Calculated properties

CaMg3C8 [#71] by PET-OMAD-S (machine-learned potential) (remark: doubtful: the cell and its end members may not have kept one structure) → formation energy referenced to the P42/mnm phases of MgC2 and CaC2 30.36 meV per atom